Calculated properties

Calculations on hexagonal Ni₆InSn (No. 187) with AM05 yield a DOS near EF (about ±0.4 eV) of 1.116 states/eV per atom.

Calculations on neutral V_P in triclinic Cs₂Al₂P₂O₉ (No. 2) (45-atom supercell, elemental reference states) with BLYP (remark: doubtful: it includes the strain energy of another functional's geometry) yield a defect formation enthalpy ΔHf of 11.7 eV.

With r²SCAN, we obtain for monoclinic La₁₀N₂O₄Se₇S (No. 8) a hole effective mass (harmonic mean over directions) of 2.137 m_0 and an energy of mixing ΔE_mix (reference states: La₅NO₂S₄ and La₅NO₂Se₄, both in space group C2/m) of -5.301 meV atom⁻¹.

Calculations on a neutral Pd-on-Te antisite (5-fold site) in LaPd6Te2 (Cm) (36-atom cell) with HSE06 yield a DOS near EF (about ±0.4 eV) of 0.396 states/eV per atom.